First-principles data

With LDA, we obtain for cubic SrTiO3 (space group #221) (+1.2% uniaxial strain along [111]) (remark: doubtful) a softest optical mode frequency at q = 0 (negative if unstable) of -44.67 1/cm.